First-principles data

With HSE06 hybrid DFT, we obtain for N on O's site with added H near the interface of amorphous SiO2 on amorphous InGaZnO4 (6.3 Å into the amorphous InGaZnO4 from interface 2) (remark: one site in one model; includes a wider rearrangement of the stack; not checked against measurements) a dissociation energy for release of a free H atom, defect charge q = +1 in both initial and final states of 3.33 eV.